Calculated properties

LDA run on Ti2V2GeSi (P4mm, #99), vanadium-site hafnium (Hf_V), 1 in 8 finished: density of states within about 0.4 eV of the Fermi level = 0.653 states/eV per atom
r²SCAN run on Zr5SnSb2 (C2/c), neutral H interstitial, 32-atom cell finished: density of states within about 0.4 eV of the Fermi level = 0.694 states/eV per atom